DFT results

The (0001) face of nickel copper gallium silicide (Ni$_6$Cu$_3$Ga$_2$Si) (space group P$\bar{3}$m1) (slab: large) was studied in BEEF-vdW, on RPBE's structures, where its BEEF-vdW adsorption energy of CH$_3$ equals 0.82 eV.